First-principles data

Within r²SCAN+rVV10 shifted to the HSE06 gap, Na3PaGe2Te6 (C2/m) is found to have a n(589 nm, E ⊥ ab) of 3.25, an index of refraction along a at a wavelength of 589 nm of 4.73 and a refractive index at 589 nm for light polarized along b of 4.81.
C24H38Si2 (P-1) was studied in r²SCAN+rVV10, where its volume equals 8.3 Å3/atom.
Sr2Ga3Ge (Pmm2) was studied in r2SCAN, where its absorptive part of the interband relative permittivity at 3 eV equals 14 and its absorptive part of the interband relative permittivity at 5 eV equals 6.8.
Within r²SCAN+U+rVV10, Cu(C2SO4F3)2·4H2O (P-1) is found to have a net spin moment of 0.03 μ_B/atom.
Cu5Ag2 (C2/m) was studied in r2SCAN, where its maximum ρλ over the transport axes equals 8.81 ×10⁻¹⁶ Ω m².
Within r²SCAN+rVV10, Cu2IBr4 (P1) is found to have a calculated electronic band gap Eg with SOC included of 0.00 eV.
Within r²SCAN+rVV10, Ca2AcPaP4 (P2/m) is found to have a minimum Pa–P interatomic distance of 2.75 Å, a minimum Ca–P interatomic distance of 2.90 Å and a minimum Ac–P interatomic distance of 3.02 Å.
Within r²SCAN+rVV10, Cs5Au2HCl (Cmcm) is found to have a 5p orbital population per Cs atom (occupied states) of 6.0, a centre of gravity of the occupied Cs 5p states with respect to the Fermi energy of -10.99 eV, a 5d orbital population per Au atom (occupied states) of 9.9, a centre of gravity of the occupied Au 5d states with respect to the Fermi energy of -4.48 eV, a 1s orbital population per H atom (occupied states) of 1.6 and a centre of gravity of the occupied H 1s states with respect to the Fermi energy of -3.04 eV.
CeIrH6 (R-3m) was studied in r2SCAN, where its 5d orbital population per Ce atom (occupied states) equals 1.7, its Ce 5d-band center vs. VBM (occupied states) equals -4.10 eV, its 4f orbital population per Ce atom (occupied states) equals 1.2, its Ce 4f-band center vs. VBM (occupied states) equals -0.34 eV, its 5d orbital population per Ir atom (occupied states) equals 7.9 and its Ir 5d-band center vs. VBM (occupied states) equals -3.42 eV.
Within r²SCAN+rVV10, defect chalcopyrite CdGa2Te4 is found to have a bulk modulus K of 33 GPa.
Rb2Hg3Te2 (C2/m) was studied in r²SCAN shifted to the HSE06 gap + SOC, where its calculated E_onset − Eg equals 0.16 eV, its E_onset (direct absorption, α = 10/μm) equals 1.44 eV, its α_direct at λ = 589 nm equals 27 per μm and its theoretical maximum power conversion efficiency of a 0.5 μm thick solar cell from direct absorption equals 12.7 %.
Ce2CuMnS5 (Cmc21) was studied in r2SCAN, where its modulus of the manganese nuclear quadrupole coupling e²Qq/h equals 21.5 MHz and its highest Mn NQR frequency equals 6.37 MHz.